La2Rh2Au (Cmmm, no. 65), (110)-oriented surface, 11.4 Å thick / PBEsol / specific surface energy 1.24 J/m²
Ba2NiZn (R3m, no. 160), (11-20)-oriented surface, 6.5 Å thick / WC / E_vac − E_F 1.31 eV
MgIrGe (P-62m, no. 189), substitutional In on the Ge site (next to 3 Ir and 6 Mg), 1 in every 9 substituted / TPSS (remark: doubtful: it includes the strain energy of another functional's geometry) / ΔE_sub 1.21 eV
Hf4ZrC5 (I4/mmm, no. 139), neutral Hf self-interstitial, 50-atom supercell / r2SCAN / maximum host-atom displacement 0.458 Å